{"formula": "BaYSi₄N₇", "sg": "P6₃mc", "xc": "DFT-r2SCAN", "bulk modulus B0 [GPa]": 182}
{"formula": "BaPdO₃", "sg": "C2/m", "xc": "DFT-r2SCAN", "bulk modulus B0 [GPa]": 83}
{"formula": "TiRh₂Pd", "sg": "P4/mmm", "xc": "DFT-r2SCAN", "bulk modulus B0 [GPa]": 235}
{"formula": "PdAg₂Au", "sg": "P4/mmm", "xc": "DFT-r2SCAN", "bulk modulus B0 [GPa]": 134}
{"formula": "CaYIr2Ge4", "sg": "Immm", "xc": "DFT-r2SCAN", "bulk modulus B0 [GPa]": 123}
{"formula": "Ca2Pd4As3", "sg": "I-4m2", "xc": "DFT-r2SCAN", "bulk modulus B0 [GPa]": 98}
{"formula": "Cr₂GeN", "sg": "R3̄m", "xc": "DFT-r2SCAN", "bulk modulus B0 [GPa]": 136}
{"formula": "EuAgSeF", "sg": "P4/nmm", "xc": "DFT-r2SCAN", "bulk modulus B0 [GPa]": 62}
{"formula": "Ni₁₂GaSn₃", "sg": "P4/mmm", "xc": "DFT-r2SCAN", "bulk modulus B0 [GPa]": 189}
{"formula": "Ta3NbGe2C2", "sg": "P3m1", "xc": "DFT-r2SCAN", "bulk modulus B0 [GPa]": 220}
{"formula": "CuMnTeO₆", "sg": "P4₂nm", "xc": "r2SCAN+U", "bulk modulus B0 [GPa]": 192}
{"formula": "ScHf₃C₂Se₂", "sg": "P3m1", "xc": "DFT-r2SCAN", "bulk modulus B0 [GPa]": 156}
{"formula": "Sc₃Hf₂Co₂", "sg": "C2/m", "xc": "DFT-r2SCAN", "bulk modulus B0 [GPa]": 87}
{"formula": "Hf₂ZrZn₆", "sg": "P6/mmm", "xc": "DFT-r2SCAN", "bulk modulus B0 [GPa]": 120}
{"formula": "Pt₃In₈Ga", "sg": "Pm3̄m", "xc": "DFT-r2SCAN", "bulk modulus B0 [GPa]": 89}
{"formula": "NdTeCl", "sg": "P4/nmm", "xc": "r2SCAN+rVV10", "bulk modulus B0 [GPa]": 67}
{"formula": "Ca2TaPt3Ge4", "sg": "P-4m2", "xc": "DFT-r2SCAN", "bulk modulus B0 [GPa]": 120}
{"formula": "Mg₂Zn", "sg": "P6̄2m", "xc": "DFT-r2SCAN", "bulk modulus B0 [GPa]": 51}
{"formula": "Nd₂Rh₂In", "sg": "P4/mbm", "xc": "DFT-r2SCAN", "bulk modulus B0 [GPa]": 94}
{"formula": "YRh₅", "sg": "P6/mmm", "xc": "DFT-r2SCAN", "bulk modulus B0 [GPa]": 198}
{"formula": "La₂MgZn₄Si₃", "sg": "P4̄m2", "xc": "DFT-r2SCAN", "bulk modulus B0 [GPa]": 81}
{"formula": "Y2MgPd", "sg": "P4/mmm", "xc": "DFT-r2SCAN", "bulk modulus B0 [GPa]": 59}
{"formula": "LaCoRuB₂", "sg": "I4̄m2", "xc": "DFT-r2SCAN", "bulk modulus B0 [GPa]": 132}
{"formula": "RhPtZn₄Si₂", "sg": "P6̄m2", "xc": "DFT-r2SCAN", "bulk modulus B0 [GPa]": 151}